{"compound": "substitutional Ru (Si site) at the (011) twin boundary of NiSi in the MnP structure", "system": "boundary loaded with 3.01 solute atoms per nm²", "method": "PBEsol + Landauer transport", "remark": "the same calculation in r2SCAN missed its lab check on pure metals' clean boundaries; the solute changed the boundary's structure; may not be converged", "specific resistance added to the clean boundary's [fΩ m²]": 0.77, "specific resistance [fΩ m²]": 2.55, "mean electron reflection probability [%]": 59.2, "Landauer conductance per area [×10¹⁵ S/m²]": 0.2325}
{"compound": "amorphous In-Ga-O with In:Ga = 1:5", "system": "In atom (bonded to 6 O; 3.42 Å from the defect) (the higher in coupling of 2 such) at interstitial H (charge -1; as H on metal; nearest metals Ga at 1.6 Å, Ga at 2.9 Å, In at 3.4 Å, In at 3.4 Å and Ga at 3.5 Å)", "method": "HSE06 on r2SCAN geometries", "remark": "such values missed their lab check, which had only other elements; a learned potential made the glass; usually not the lowest form at this charge; the sign means little, as η is near 1", "quadrupole coupling C_Q of ¹¹⁵In [MHz]": -166}
{"compound": "Al3Sc", "space_group": "Pm-3m", "system": "randomly placed interstitial F atoms, 12.0 per 100 lattice sites", "method": "PBEsol", "remark": "the interstitials may not be on their most stable site; not fully relaxed", "shortest distance from F to the nearest F [Å]": 2.23, "shortest distance from F to the nearest Sc [Å]": 2.07, "shortest distance from F to the nearest Al [Å]": 1.81, "shortest distance from Sc to the nearest Sc [Å]": 3.71, "shortest distance from Sc to the nearest Al [Å]": 2.69, "shortest distance from Al to the nearest Al [Å]": 2.58}
{"compound": "non-crystalline In–Ga–Zn oxide with [In]:[Ga]:[Zn] = 1:4:1", "system": "Zn atom (bonded to 5 O at 1.94 to 2.23 Å), non-defective cell, melt-quench realization 6", "method": "LAK on r2SCAN geometries", "remark": "such values missed their lab check; a learned potential made the glass", "quadrupole coupling C_Q of ⁶⁷Zn [MHz]": 13.3}
{"compound": "Al2O3(1-102) (α phase, hydroxylated, terminal OH: 4.1 nm⁻², bridging OH: 4.1 nm⁻²)", "system": "C atom (in C5H7O2; bonded to 3 H and C; one of 2 alike) of reacted acetylacetone (enol) (split into C5H7O2 (on Al) and H (on O)), adsorbed at a surface density of 0.82 × 10¹⁴ per cm²", "method": "PBEsol ΔSCF on r2SCAN+rVV10 geometries", "remark": "not checked against measurements; other products may be lower", "core-level C 1s binding-energy shift (relative to C bonded to 3 H and C in gaseous Hacac, a mean over 2 such atoms) [eV]": -0.93}
{"compound": "reaction of SiH2(OH)-SiH3 with H2O2/HCl in water (Si-Si bond oxidation, silicon cluster model)", "system": "microsolvated by 3 additional waters, 1 M etchant with its components preassociated, oxidation via a stepwise route", "method": "ωB97M-V/SMD//B3LYP-D4", "remark": "this method missed its lab check; the change with temperature is unreliable", "Gibbs energy barrier at 80 °C (largest rise from the reactants or any minimum reached first) [kJ/mol]": 102.4, "log10 of the Eyring rate per bond in s⁻¹ (80 °C, 1 mol/L of preassociated etchant)": -2.3}
{"compound": "clean (110) facet of GaAs", "system": "etch step *AsH + HF(g) → F (on 1 Ga) + *AsH-H (HF splitting its H-F bond; once the site has reacted with 1 HF), computational cell spanning 1.35 nm² in the surface plane", "method": "transition-state theory on rev-vdW-DF2//r2SCAN+rVV10", "remark": "not checked against measurements", "log10 of the rate of crossing the barrier in s⁻¹ (from the gas at 1 Torr, per free site, 250 °C)": 0.0, "log10 of the rate of crossing the barrier in s⁻¹ (from the gas at 1 Torr, per free site, 600 °C)": 1.3, "log10 of the rate constant of crossing the barrier in s⁻¹ (from the adsorbed state, 25 °C)": -6.2, "log10 of the rate constant of crossing the barrier in s⁻¹ (from the adsorbed state, 250 °C)": 2.2, "log10 of the rate constant of crossing the barrier in s⁻¹ (from the adsorbed state, 600 °C)": 6.8}
{"compound": "SiH3SiH2 adsorbed on Si-terminated IrSi(011) (axes b < a < c) precovered with 8.9 Cl per nm²", "system": "1.57 nm² cell", "method": "rev-vdW-DF2", "shortest bond from adsorbate Si to surface Ir [Å]": 2.39, "shortest bond from adsorbate H to surface Ir [Å]": 1.67, "longest Si-H bond length within the adsorbate [Å]": 1.88, "Si-Si bond length within the adsorbate [Å]": 2.39}